Calculated properties

La3Ni3Sn [Cmcm] | DFT (r2SCAN) | B_0: 69 GPa